{"compound": "FeCo2", "space_group": "I4/mmm", "system": "(103) surface", "method": "r2SCAN", "surface energy γ [J m⁻²]": 2.6}